Computed values

amorphous Ga-Zn oxide (Ga:Zn = 1:1), O atom (bonded to 3 Ga; 3.09 Å from the defect) at interstitial H (charge +1; as a hydroxyl; nearest metals Ga at 2.4 Å, Ga at 2.4 Å, Ga at 2.9 Å, Ga at 3.1 Å and Ga at 3.7 Å) by HSE06 on r2SCAN geometries (remark: such values missed their lab check; a learned potential made the glass) → nuclear quadrupole coupling constant C_Q of ¹⁷O 5.94 MHz
amorphous indium gallium oxide with an atomic In:Ga ratio of 1:1, O atom (bonded to 3 In and 1 Ga at 1.90 to 2.39 Å), defect-free, quenched sample 4 by HSE06 on r2SCAN geometries (remark: such values missed their lab check; a learned potential made the glass) → nuclear quadrupole coupling constant C_Q of ¹⁷O 3.80 MHz
amorphous phase of In-Ga-Zn-O with 3:1:2 cation stoichiometry, O atom (bonded to 3 In and 1 Zn; 3.46 Å from the defect) at interstitial H (charge -1; as H on metal; nearest metals Ga at 1.8 Å, In at 1.8 Å, Zn at 2.9 Å, In at 3.0 Å and In at 3.3 Å) by r²SCAN (remark: such values missed their lab check; a learned potential made the glass; usually not the lowest form at this charge) → nuclear quadrupole coupling constant C_Q of ¹⁷O 3.36 MHz, EFG tensor asymmetry 0.70
amorphous indium zinc oxide with an atomic In:Zn ratio of 5:1, O atom (bonded to 3 In and 1 Zn; to 2 In and 2 Zn without the defect; 2.75 Å from the defect) at an O vacancy holding two H (charge 0; as two H on metals; the missing O was bonded to 4 In and 1 Zn; nearest metals Zn at 1.7 Å, In at 2.4 Å, In at 2.6 Å, In at 2.7 Å and In at 2.7 Å) by HSE06 on r2SCAN geometries (remark: such values missed their lab check; a learned potential made the glass) → nuclear quadrupole coupling constant C_Q of ¹⁷O -2.35 MHz
amorphous indium zinc oxide with an atomic In:Zn ratio of 1:3, O atom (bonded to 2 In and 1 Zn at 2.08 to 2.14 Å), defect-free, quenched sample 4 by LAK on r2SCAN geometries (remark: such values missed their lab check; a learned potential made the glass) → nuclear quadrupole coupling constant C_Q of ¹⁷O 4.04 MHz
amorphous phase of In-Ga-Zn-O with 2:2:1 cation stoichiometry, O atom (bonded to 1 In and 2 Ga; to 2 In and 2 Ga without the defect; 2.91 Å from the defect) at interstitial H (charge +1; as a hydroxyl; nearest metals Ga at 2.5 Å, Ga at 2.5 Å, In at 2.6 Å, Ga at 2.7 Å and In at 3.1 Å) by HSE06 on r2SCAN geometries (remark: such values missed their lab check; a learned potential made the glass) → nuclear quadrupole coupling constant C_Q of ¹⁷O 5.34 MHz
amorphous InGaZnO4, O atom (neighbours Ga at 1.79 Å (which has 4 O), Ga at 1.80 Å (4 O); 2.88 Å from the defect) at an O vacancy holding one H (charge -1; as H on metal; the missing O was bonded to 1 In, 1 Ga and 1 Zn; nearest metals Zn at 2.0 Å, In at 2.1 Å, Ga at 2.2 Å, Ga at 2.6 Å and Ga at 2.9 Å) by r²SCAN (remark: such values missed their lab check; a learned potential made the glass; it may ionize in a larger cell; metals trap two of the electrons, and in HSE06 such forms are almost never as stable as charge +1) → nuclear quadrupole coupling constant C_Q of ¹⁷O -5.47 MHz, EFG tensor asymmetry 0.89
amorphous phase of In-Ga-Zn-O with 1:1:4 cation stoichiometry, O atom (bonded to 3 Zn at 1.88 to 1.99 Å), defect-free, quenched sample 4 by r2SCAN with semicore states (remark: such values missed their lab check; a learned potential made the glass) → nuclear quadrupole coupling constant C_Q of ¹⁷O 4.16 MHz
amorphous phase of In-Ga-Zn-O with 3:1:1 cation stoichiometry, O atom (bonded to 1 In, 2 Ga and 1 Zn at 1.93 to 2.23 Å), defect-free, quenched sample 1 by HSE06 on r2SCAN geometries (remark: such values missed their lab check; a learned potential made the glass) → nuclear quadrupole coupling constant C_Q of ¹⁷O -2.18 MHz
amorphous phase of In-Ga-Zn-O with 1:3:2 cation stoichiometry, O atom (of a hydroxyl; neighbours Zn at 2.07 Å (which has 4 O), In at 2.12 Å (5 O); H at 0.974 Å; 0.97 Å from the defect) at interstitial H (charge +1; as a hydroxyl; nearest metals Zn at 2.4 Å, Zn at 2.5 Å, In at 2.6 Å, Ga at 2.6 Å and In at 2.7 Å) by r²SCAN (remark: such values missed their lab check; a learned potential made the glass) → nuclear quadrupole coupling constant C_Q of ¹⁷O -5.55 MHz, EFG tensor asymmetry 0.32
amorphous indium zinc oxide with an atomic In:Zn ratio of 1:1, O atom (bonded to 2 In and 2 Zn; 3.30 Å from the defect) (the higher in coupling of 2 such) at interstitial H (charge -1; as a hydroxyl; nearest metals In at 2.3 Å, In at 2.7 Å, Zn at 2.8 Å, In at 2.8 Å and Zn at 3.0 Å) by LAK on r2SCAN geometries (remark: such values missed their lab check; a learned potential made the glass; it may ionize in a larger cell; metals trap two of the electrons, and in HSE06 such forms are almost never as stable as charge +1; includes a lasting rearrangement of the glass) → nuclear quadrupole coupling constant C_Q of ¹⁷O 2.28 MHz
amorphous phase of In-Ga-Zn-O with 4:1:1 cation stoichiometry, O atom (bonded to 3 In and 1 Zn; 3.09 Å from the defect) at interstitial H (charge -1; as H on metal; nearest metals Zn at 1.6 Å, In at 1.8 Å, In at 3.0 Å, Ga at 3.2 Å and In at 3.2 Å) by r²SCAN (remark: such values missed their lab check; a learned potential made the glass; usually not the lowest form at this charge) → nuclear quadrupole coupling constant C_Q of ¹⁷O 4.40 MHz, EFG tensor asymmetry 0.60